Simulation summary

| compound | space group | case | theory | remark | result |
|---|---|---|---|---|---|
| monoclinic MoP2 | C2/m, monoclinic | P = 3 GPa | HSE06 | - | lowest ω_opt(Γ) (< 0 if imaginary) 195.6 1/cm |
| NbZnI4 | C2/m | - | r2SCAN+D3(BJ) | - | density ρ 5.815 g cm⁻³; nearest-neighbor distance averaged over all atoms 2.826 Å; a 14.90 Å; unit cell dimension b 3.849 Å; lattice constant c 7.386 Å; angle β between the conventional lattice vectors a and c 116.2 ° |
| In5As3Sb2 | Imm2 | - | WC | - | cell volume per atom 31 Å3/atom |
| FrCsAgScCl6 | F-43m | - | PBEsol | - | static k value 10 |
| rhombohedral NaRb2TlF6 | R-3, rhombohedral | - | PBEsol | - | cell volume per atom 17 Å3/atom |
| cubic BaSrZrPdO6 | F-43m, cubic | - | r2SCAN | - | ⟨ε∞⟩ 6.104; zero-frequency electronic refractive index (directional average) 2.471; birefringence Δn (ne − no) 0.000 |
| rhombohedral Ba2LaTaO6 | R-3, rhombohedral | +2.4% (10-10) biaxial strain, out-of-plane dimension fixed | PBEsol | without LO-TO splitting | top zone-centre optical mode 733 1/cm |
| tetragonal Cs2Ag2SeTe | P4mm, tetragonal | - | LDA | - | formation energy -0.6 eV/atom |
| cubic Ag2SnH6 | Fm-3m, cubic | - | PBEsol | - | formation energy 0.7 eV/atom |
| tetragonal B7N4P3 | I-4m2, tetragonal | - | r2SCAN | - | a 2.851 Å; lattice constant c 28.06 Å; density ρ 3.270 g cm⁻³; nearest-neighbor distance averaged over all atoms 1.730 Å |
| trigonal Ga3AlP2Bi2 | P3m1, trigonal | - | r2SCAN | - | density ρ 5.783 g cm⁻³; nearest-neighbor distance averaged over all atoms 2.469 Å; a 4.148 Å; lattice constant c 13.80 Å; mean distance between the bismuth site and the 4 closest atoms 2.668 Å |
| tetragonal Rb2ZnGeS4 | I-42m, tetragonal | - | PBEsol | - | computed band gap 2.4 eV |
| hexagonal Ba2SrCl6 | P-62m, hexagonal | [1-100]–[0001] shear strain: +4.5% | EV93 | - | ⟨ε∞⟩ 3.062; zero-frequency electronic refractive index (directional average) 1.750 |
| orthorhombic Sc2Ru3Al | Cmmm, orthorhombic | - | HSE06 | - | lowest ω_opt(Γ) (< 0 if imaginary) 121.8 1/cm |
| tetragonal TaW4 | I4/m, tetragonal | - | PBEsol | - | lowest ω_opt(Γ) (< 0 if imaginary) 148.8 1/cm |
| WSSe | R3m | +1% biaxial strain in the (0001) plane | r2SCAN+D3(BJ) | - | energy difference ΔE with respect to the unstrained lattice 3.106 meV per atom; ⟨σ∥⟩ (tension positive) 2.642 GPa |